DFT results

compound; space group; functional; remark; result
Bi₂S₃; R3̄m; PBE+D3(BJ); -; minimum optical phonon frequency ω_min at the Γ point (imaginary modes negative) 43.19 cm⁻¹
MnWC₂; Amm2; PBE; doubtful: it includes the strain energy of another functional's geometry; formation energy from the elements 0.62 eV/atom
ordered Hf₀.₅Zr₀.₅Ge₀.₅Si₀.₅O₄; I4̄; PBE; -; volume per atom 10.3 Å^3/atom
Ge₅Si; P6̄2m; HSE06; -; computed Eg 0.49 eV